DFT results

When the (10-10) face of ZrNiAl-type YPdAl (18.6 Å thin film) is calculated with DFT-PBE, the density of states within about 0.2 eV of the Fermi level is 0.756 states/eV per atom. When the (010) surface of LiSr2Ge3 (Pnnm) (11.7 Å film) is calculated with DFT-r2SCAN, the density of states within about 0.2 eV of the Fermi level is 0.173 states/eV per atom.